Crystal & System & Functional & Remark & Result \\
\hline
(001) face of silicon (2×1 structure, rest of the surface covered with H) & band of the Ge-O stretch of OH bonded to Ge (one mode per cell) at the reacting site after the step H2O(g) → OH* + H* (at the two atoms of one dimer (bare Ge and bare Ge)), 2.4 nm² supercell & r²SCAN+rVV10 & the product may have lower forms & average length of the bonds undergoing the stretching vibration 1.807 Å; Cartesian interatomic force constant along the bond 18.6 eV/Å² \\
β-Si3N4(0001) with 6.0 NH2/nm² and 6.0 NH/nm² & band of the C-C stretch of CH bonded to two C and Hf (mixed with the bend of CH bonded to two C and Hf; the highest in wavenumber of 3 such; one mode per cell) at the reacting site after the step N-H* + Hf(MeCp)2Me(OMe) → N-Hf(MeCp)2(OMe)* + CH4, 1.5 nm² supercell & DFT (PBEsol) & the product may have lower forms & average length of the bonds undergoing the stretching vibration 1.418 Å \\
Ge(100)-(2×1), with one H on each dimer atom & band of the symmetric Si-C stretch of CH3 bonded to Si (one mode per cell) at the reacting site after the step Ge-H* + SiMe3(NMe2) → Ge-SiMe3* + HNMe2, 1.3 nm² cell & DFT (PBEsol) & the product may have lower forms & average length of the bonds undergoing the stretching vibration 1.875 Å \\
(101) surface of α-cristobalite SiO2 with 4.9 Q³ silanols/nm² & band of the O-H stretch of weakly hydrogen-bonded OH bonded to Si (3 modes per cell) at the reacting site before the step O-H* + Si(nPr)(OMe)3 → O-Si(nPr)(OMe)2* + MeOH, 1.6 nm² supercell & DFT (PBEsol) & - & average length of the bonds undergoing the stretching vibration 0.985 Å \\
clean Ru(0001) & band of the symmetric Ru-O stretch of O bonded to three Ru (2 modes per cell) at the reacting site after the step O2 → O* + O* (O2 dissociates at its O-O bond), 1.0 nm² supercell & DFT (PBEsol) & the product may have lower forms & average length of the bonds undergoing the stretching vibration 1.985 Å \\
hydroxyl-terminated monoclinic HfO2(-111) with 2.3 terminal and 2.3 bridged OH per nm² & band of the Hf-O stretch of OH bonded to two Hf (mixed with the skeletal bend at Hf bonded to two Cl and four O; one mode per cell) at the reacting site after the step O-HfCl3* + H2O → O-HfCl2(OH)* + HCl (earlier: HfCl4 binds at O-H and loses Cl as HCl), 1.3 nm² supercell & r²SCAN+rVV10 & the product may have lower forms & average length of the bonds undergoing the stretching vibration 2.148 Å; Cartesian interatomic force constant along the bond 6.4 eV/Å² \\
a-Si2N2O with NH2, OH and NH surface densities of 1.7, 3.4 and 3.4 nm⁻² & band of the N-H stretch of hydrogen-bonded NH bonded to two Si (mixed with the O-H stretch of hydrogen-bonded OH bonded to Si; the higher in wavenumber of 2 such; one mode per cell), 1.2 nm² supercell & rev-vdW-DF2 & one small patch, and a learned potential made the glass & average length of the bonds undergoing the stretching vibration 1.018 Å \\
AlN(10-10) surface with each top-layer Al capped by one NH2 and each top-layer N by one H & band of the antisymmetric N-H stretch of weakly hydrogen-bonded NH2 bonded to Al and Hf (one mode per cell) at the reacting site after the step N-H* + Hf(NMe2)4 → N-Hf(NMe2)3* + HNMe2, 0.9 nm² supercell & r²SCAN+rVV10 & the product may have lower forms & average length of the bonds undergoing the stretching vibration 1.022 Å; H-bond length d(H···N) 2.26 Å \\
hydroxylated α-Al2O3(0001) surface with 15.3 bridging OH groups per nm² & band of the O-H stretch of hydrogen-bonded OH bonded to two Al (one mode per cell) at the reacting site before the step O-H* + O-HfCl3* → (O)2HfCl2* + HCl (earlier: HfCl4 binds at O-H and loses Cl as HCl), 1.4 nm² supercell & r²SCAN+rVV10 & - & average length of the bonds undergoing the stretching vibration 0.972 Å; Cartesian interatomic force constant along the bond 44.3 eV/Å²; H-bond length d(H···O) 2.07 Å \\
TiN(111), with a full layer of O in the places of the next N & band of the symmetric Ti-O stretch of O bonded to three Ti (mixed with the motion of the slab's own bonds; the 2nd highest in wavenumber of 3 such; 11 modes per cell), 0.9 nm² supercell & r²SCAN+rVV10 & an idealized termination & average length of the bonds undergoing the stretching vibration 1.957 Å; Cartesian interatomic force constant along the bond 3.6 eV/Å² \\
Si0.5Ge0.5(100), with OH on each dimer's Si and H on its Ge, on alternate sides of the row & band of the Si-O stretch of OH bonded to Si (mixed with the motion of the slab's own bonds; bend of OH bonded to Si; the higher in wavenumber of 2 such; one mode per cell), 1.2 nm² supercell & DFT (PBEsol) & one random arrangement of the alloy & average length of the bonds undergoing the stretching vibration 1.670 Å \\
fluorinated monoclinic ZrO2(-111), with 18.0 F per nm² & band of the Zr-F stretch of F bonded to two Zr (mixed with the antisymmetric Zr-F stretch of F bonded to three Zr; skeletal bend at Zr bonded to five F and three O; 6 modes per cell), 1.3 nm² supercell & r²SCAN+rVV10 & - & average length of the bonds undergoing the stretching vibration 2.020 Å; Cartesian interatomic force constant along the bond 11.5 eV/Å² \\